Simulation summary

amorphous TiSi2O6, one CO2 molecule by PBE0-D3(BJ) on r2SCAN+rVV10 geometries (remark: not checked against measurements; a learned potential made the glass; for the intact gas, which may also react with the glass; in some cells counted from a lower form of the glass) → solution energy at the most stable site (relative to the free gas, negative if bound, median of 5 cells) -0.47 eV